bilayer of GaSe-type GaInSe2 (Se-Ga-In-Se from the bottom) on ZrSe2 sliding from AbC AccA to AbC BaaB stacking, registry given bottom first, anions in caps, strained to a shared lattice constant a by HSE06-D3(BJ) on r2SCAN+rVV10 geometries (remark: not checked against measurements) -> change in the electrostatic potential rise from the vacuum below to the vacuum above -66.0 mV, switchable P_2D (half the absolute change in vertical dipole per area) 0.292 pC/m
antiparallel MgCl2 (top)/ZrS2 (bottom) bilayer during a lateral shift from AbC AcB to AbC BaC stacking, registry given bottom first, anions in caps, strained to a shared lattice constant a by HSE06-D3(BJ) on r2SCAN+rVV10 geometries (remark: not checked against measurements) -> change in the electrostatic potential rise from the vacuum below to the vacuum above 0.1 mV, switchable P_2D (half the absolute change in vertical dipole per area) 0.001 pC/m
a bilayer of HfSSe (Se-Hf-S from the bottom) on HfSe2 sliding from AbC AcB to AbC BaC stacking, sites lettered from the bottom, anions in capitals, strained to a common lattice by HSE06-D3(BJ) on r2SCAN+rVV10 geometries (remark: not checked against measurements) -> change in the electrostatic potential rise from the vacuum below to the vacuum above -110.0 mV, switchable P_2D (half the absolute change in vertical dipole per area) 0.487 pC/m
bilayer of MoSiGeN4 (N-Si-N-Mo-N-Ge-N from the bottom) on MoSi2N4 sliding from AbBcBbA BcCaCcB to AbBcBbA CaAbAaC stacking, registry given bottom first, anions in caps, strained to a shared lattice constant a by HSE06-D3(BJ) on r2SCAN+rVV10 geometries (remark: not checked against measurements) -> change in the electrostatic potential rise from the vacuum below to the vacuum above -278.0 mV, switchable P_2D (half the absolute change in vertical dipole per area) 1.231 pC/m
AbbA BccB-to-AbbA CaaC sliding transition of a parallel GaSe-type AlS bilayer, stacking listed bottom to top, anions in uppercase by r2SCAN+rVV10 (remark: not checked against measurements) -> change in the electrostatic potential rise from the vacuum below to the vacuum above -22.2 mV, switchable P_2D (half the absolute change in vertical dipole per area) 0.098 pC/m, interlayer binding energy per unit area 14.58 meV/Å^2, interlayer slip barrier 11.37 meV per unit cell, lateral sliding barrier divided by the in-plane cell area 1.038 meV/Å^2, maximum interfacial shear stress between the sliding layers 254 MPa